Calculated properties

Si0.5Ge0.5(100)-(2×1), with one H on each dimer atom, reaction Ge-H* + Hf(NEtMe)4 → Ge-Hf(NEtMe)3* + HNEtMe (Hf(NEtMe)4 = tetrakis(ethylmethylamido)hafnium), 1.22 nm² cell
functional: r²SCAN+rVV10
remark: crowded by its periodic images; one random arrangement of the alloy
d_TS(H–N) of the bond formed in the reaction: 1.43 Å
d_TS(Hf–Ge) of the bond formed in the reaction: 4.33 Å
d_TS(Ge–H) of the bond cleaved in the reaction: 1.77 Å
d_TS(Hf–N) of the bond cleaved in the reaction: 2.14 Å
lower bound on the imaginary frequency of the transition state: 834 cm-1
zero-point correction to the activation energy measured from the separated reactants: 0.00 eV

a-HfO₂ with chemisorbed Mo(NtBu)2(NMe2) (OH: 6.7 nm⁻², bound through O, formed from Mo(NtBu)2(NMe2)2 + O-H* with HNMe2 released), reaction Mo(NtBu)2(NMe2)* + H2 → MoH(NtBu)2* + HNMe2, in-plane cell area 2.39 nm²
functional: r²SCAN+rVV10
remark: one patch of a glass that a learned potential made
d_TS(H–N) of the bond formed in the reaction: 1.42 Å
d_TS(Mo–H) of the bond formed in the reaction: 1.87 Å
H-H separation in the transition state, bond broken in the reaction: 0.97 Å
d_TS(Mo–N) of the bond cleaved in the reaction: 2.30 Å
lower bound on the imaginary frequency of the transition state: 916 cm-1
zero-point correction to the activation energy measured from the separated reactants: 0.15 eV

dried non-crystalline SiO₂ featuring exposed, strained Si sites and free OH groups at an areal density of 1.4 nm⁻², reaction C6H6N* + H2 → aniline + H* at a full inhibitor layer of aniline (bound by aniline → C6H6N* + H*; 1.4 per nm²), in-plane cell area 1.45 nm²
functional: r²SCAN+rVV10
remark: one patch of a glass that a learned potential made; the slab has a lower form
d_TS(H–N) of the bond formed in the reaction: 1.24 Å
d_TS(H–Si) of the bond formed in the reaction: 1.84 Å
H-H separation in the transition state, bond broken in the reaction: 1.12 Å
d_TS(N–Si) of the bond cleaved in the reaction: 1.84 Å
lower bound on the imaginary frequency of the transition state: 1378 cm-1
zero-point correction to the activation energy measured from the separated reactants: 0.10 eV

Si(100)-(2×1) surface with one NH₂ and one H per dimer and all NH₂ groups aligned on one side of the row, reaction Si-H* + Hf(NEtMe)4 → Si-Hf(NEtMe)3* + HNEtMe (Hf(NEtMe)4 = tetrakis(ethylmethylamido)hafnium), in-plane cell area 1.18 nm²
functional: r²SCAN+rVV10
remark: crowded by its periodic images
d_TS(H–N) of the bond formed in the reaction: 1.30 Å
d_TS(Hf–Si) of the bond formed in the reaction: 4.49 Å
d_TS(Si–H) of the bond cleaved in the reaction: 1.89 Å
lower bound on the imaginary frequency of the transition state: 945 cm-1

model of the native oxide film on cobalt, wurtzite CoO(0001) with bridging OH at a surface density of 5.7 nm⁻², reaction O-H* + SiMe2(NMe2)2 → O-SiMe2(NMe2)* + HNMe2 (SiMe2(NMe2)2 = bis(dimethylamino)dimethylsilane), in-plane cell area 1.40 nm²
functional: r²SCAN+rVV10
d_TS(H–N) of the bond formed in the reaction: 1.05 Å
d_TS(Si–O) of the bond formed in the reaction: 2.50 Å
d_TS(O–H) of the bond cleaved in the reaction: 1.78 Å
lower bound on the imaginary frequency of the transition state: 136 cm-1

ZnO(0001) (wurtzite, hydroxylated, bridging OH 5.6/nm²), reaction O-H* + HfCp(NMe2)3 → O-Hf(C5H5)(NMe2)2* + HNMe2 (HfCp(NMe2)3 = (cyclopentadienyl)tris(dimethylamido)hafnium), in-plane cell area 1.08 nm²
functional: r²SCAN+rVV10
remark: other bonds change too; the polar slab has an unscreened field
d_TS(H–N) of the bond formed in the reaction: 1.35 Å
d_TS(Hf–O) of the bond formed in the reaction: 2.20 Å
d_TS(O–H) of the bond cleaved in the reaction: 1.17 Å
d_TS(Hf–N) of the bond cleaved in the reaction: 2.30 Å
lower bound on the imaginary frequency of the transition state: 923 cm-1
zero-point correction to the activation energy measured from the separated reactants: 0.07 eV

clean (100) surface of TiN, reaction Ru(EtCp)(NC4H4) → C11H12NRu* + H* (by C-H scission, with the H going to the surface's N; Ru(EtCp)(NC4H4) = (ethylcyclopentadienyl)(pyrrolyl)ruthenium), in-plane cell area 1.16 nm²
functional: r²SCAN+rVV10
remark: crowded by its periodic images
d_TS(H–N) of the bond formed in the reaction: 1.26 Å
d_TS(C–H) of the bond cleaved in the reaction: 1.47 Å
lower bound on the imaginary frequency of the transition state: 1185 cm-1

non-crystalline Si₃N₄ with 4.3 surface NH₂ and 4.3 surface NH per square nanometer, reaction N-H* + Co(iPr-amd)2 → N-Co(iPr-amd)* + HiPr-amd (Co(iPr-amd)2 = bis(N,N'-diisopropylacetamidinato)cobalt), in-plane cell area 2.33 nm²
functional: r²SCAN+rVV10
remark: one patch of a glass that a learned potential made; the slab has a lower form
d_TS(H–N) of the bond formed in the reaction: 1.33 Å
d_TS(Co–N) of the bond formed in the reaction: 2.00 Å
d_TS(N–H) of the bond cleaved in the reaction: 1.30 Å
Co-N interatomic distance at the TS geometry (shorter of two bonds broken in the reaction): 2.01 Å
longer of the two scissile Co–N bond lengths in the TS geometry: 2.93 Å
lower bound on the imaginary frequency of the transition state: 1154 cm-1